Simulation summary

- RuAg (P-6m2, No. 187): DFT-r2SCAN (remark: doubtful: it includes the strain energy of another functional's geometry) heat of formation 0.54 eV atom⁻¹